Calculated properties

manganese at the coincidence-lattice interface between Ru(0001) and the O-terminated (0001) face of α-quartz SiO2, solute at its lowest-energy site, one per 0.82 nm², with SiO2 strained -0.9% and -0.9% to fit a 13:4 surface-cell match at 13.9° rotation
functional: r2SCAN
remark: an idealized interface, with no sites tried inside the SiO2
magnetic moment of the Mn solute (Hirshfeld): 3.00 μ_B